DFT results

An O atom (bonded to 3 In and 1 Zn at 1.98 to 2.20 Å) in a-In–Ga–Zn–O with cation ratio In:Ga:Zn = 2:3:1 (quenched, defect-free, sample ID 5) was studied in HSE06 on r2SCAN geometries (remark: such values missed their lab check; a learned potential made the glass), where its ¹⁷O NMR quadrupolar coupling parameter C_Q equals -2.04 MHz. An O atom (bonded to 3 In and 1 Zn at 1.89 to 2.25 Å) in a-In–Ga–Zn–O with cation ratio In:Ga:Zn = 3:1:1 (quenched, defect-free, sample ID 5) was studied in HSE06 on r2SCAN geometries (remark: such values missed their lab check; a learned potential made the glass), where its ¹⁷O NMR quadrupolar coupling parameter C_Q equals 1.69 MHz. An O atom (bonded to 4 Zn; 3.44 Å from the defect) at interstitial H (charge +1; as a hydroxyl; nearest metals Zn at 2.4 Å, Zn at 2.4 Å, Zn at 2.5 Å, Zn at 2.6 Å and Zn at 2.7 Å) in non-crystalline In-Zn oxide of metal composition In:Zn = 1:5 was studied in r²SCAN (remark: such values missed their lab check; a learned potential made the glass; includes a lasting rearrangement of the glass), where its ¹⁷O NMR quadrupolar coupling parameter C_Q equals -2.11 MHz and its EFG tensor asymmetry equals 0.46. Within LAK on r2SCAN geometries, an O atom (bonded to 2 In and 1 Ga; to 3 In and 1 Ga without the defect; 3.05 Å from the defect) at an O vacancy (charge +2; the missing O was bonded to 3 In; nearest metals In at 2.0 Å, In at 2.3 Å, In at 2.4 Å, Ga at 3.1 Å and Ga at 3.4 Å) in amorphous In-Ga-Zn oxide (In:Ga:Zn = 3:2:1) (remark: such values missed their lab check; a learned potential made the glass; the sign means little, as η is near 1) is found to have a ¹⁷O NMR quadrupolar coupling parameter C_Q of -2.68 MHz. Within LAK on r2SCAN geometries, an O atom (bonded to 2 In and 1 Zn; to 3 In and 1 Zn without the defect; 3.95 Å from the defect) at an O vacancy with one H 2.0 Å away (charge -1; as H on metal; the missing O was bonded to 3 In and 1 Zn; the metals nearest to the vacant site are Zn at 1.5 Å, In at 2.0 Å, In at 2.3 Å, In at 2.8 Å and In at 3.0 Å) in non-crystalline In-Zn oxide of metal composition In:Zn = 1:1 (remark: such values missed their lab check; a learned potential made the glass; it may ionize in a larger cell; metals trap two of the electrons, and in HSE06 such forms are almost never as stable as charge +1) is found to have a ¹⁷O NMR quadrupolar coupling parameter C_Q of 4.45 MHz. An O atom (bonded to 3 Ga; 2.87 Å from the defect) at an O vacancy (charge +2; the missing O was bonded to 3 Ga; nearest metals Ga at 2.2 Å, Ga at 2.6 Å, Ga at 2.9 Å, Ga at 3.1 Å and Ga at 3.1 Å) in amorphous In-Ga oxide (In:Ga = 1:5) was studied in r²SCAN (remark: such values missed their lab check; a learned potential made the glass), where its ¹⁷O NMR quadrupolar coupling parameter C_Q equals 4.94 MHz and its EFG tensor asymmetry equals 0.29. An O atom (bonded to 1 In and 2 Ga; 2.90 Å from the defect) at an O vacancy (charge +2; the missing O was bonded to 1 In and 2 Ga; nearest metals Ga at 2.1 Å, In at 2.1 Å, Ga at 2.6 Å, Ga at 3.0 Å and In at 3.5 Å) in amorphous In-Ga-Zn oxide (In:Ga:Zn = 1:4:1) was studied in HSE06 on r2SCAN geometries (remark: such values missed their lab check; a learned potential made the glass), where its ¹⁷O NMR quadrupolar coupling parameter C_Q equals 5.55 MHz. An O atom (bonded to 3 In and 1 Zn; 3.55 Å from the defect) at interstitial H (charge +1; as a hydroxyl; nearest metals Zn at 2.3 Å, In at 2.7 Å, Zn at 2.8 Å, In at 2.9 Å and Zn at 3.0 Å) in non-crystalline In-Zn oxide of metal composition In:Zn = 1:2 was studied in HSE06 on r2SCAN geometries (remark: such values missed their lab check; a learned potential made the glass; includes a lasting rearrangement of the glass), where its ¹⁷O NMR quadrupolar coupling parameter C_Q equals 2.92 MHz. An O atom (bonded to 1 In and 2 Zn; to 1 In and 3 Zn without the defect; 1.53 Å from the defect) at interstitial H (charge -1; as a hydroxyl; nearest metals Zn at 2.3 Å, Zn at 2.5 Å, Zn at 2.7 Å, In at 2.7 Å and In at 2.7 Å) in amorphous In-Zn oxide (In:Zn = 1:3) was studied in r²SCAN (remark: such values missed their lab check; a learned potential made the glass; it may ionize in a larger cell; metals trap two of the electrons, and in HSE06 such forms are almost never as stable as charge +1), where its ¹⁷O NMR quadrupolar coupling parameter C_Q equals 2.53 MHz and its EFG tensor asymmetry equals 0.41. An O atom (bonded to 2 In, 1 Ga and 1 Zn; 3.49 Å from the defect) at an O vacancy (charge 0; the missing O was bonded to 2 In, 1 Ga and 1 Zn; nearest metals Zn at 1.7 Å, Ga at 2.0 Å, In at 2.4 Å, In at 2.6 Å and Ga at 3.2 Å) in a-In–Ga–Zn–O with cation ratio In:Ga:Zn = 4:1:1 was studied in LAK on r2SCAN geometries (remark: such values missed their lab check; a learned potential made the glass), where its ¹⁷O NMR quadrupolar coupling parameter C_Q equals 2.33 MHz. Within r²SCAN, an O atom (bonded to 1 Ga and 2 Zn; 3.94 Å from the defect) at an O vacancy holding one H (charge -1; as H on metal; the missing O was bonded to 4 Zn; nearest metals Zn at 1.6 Å, Zn at 1.8 Å, Zn at 1.8 Å, Zn at 2.5 Å and Zn at 3.4 Å) in non-crystalline Ga-Zn oxide of metal composition Ga:Zn = 1:5 (remark: such values missed their lab check; a learned potential made the glass; metals trap two of the electrons, and in HSE06 such forms are almost never as stable as charge +1) is found to have a ¹⁷O NMR quadrupolar coupling parameter C_Q of -4.74 MHz and an EFG tensor asymmetry of 0.77. Within HSE06 on r2SCAN geometries, an O atom (bonded to 2 Ga and 1 Zn at 1.81 to 2.05 Å) in a-In–Ga–Zn–O with cation ratio In:Ga:Zn = 2:1:3 (quenched, defect-free, sample ID 5) (remark: such values missed their lab check; a learned potential made the glass) is found to have a ¹⁷O NMR quadrupolar coupling parameter C_Q of 4.68 MHz.